Computed values

HSE06 hybrid DFT gives monoclinic In₂Al₂SeS₃ in Cm a calculated band gap of 0.00 eV.

HSE06 hybrid DFT gives the (010) surface of CsNa2H2F in Immm (9.2 Å film) a calculated band gap of 3.93 eV.

r2SCAN+D3(BJ)-ATM predicts that the (110) face of tetragonal Mg₃Y₂ in P4/mmm (10.5 Å film) has a calculated band gap of 0.00 eV.

B3LYP predicts that Sr2InGaO5 in Ima2 has a calculated band gap of 3.41 eV.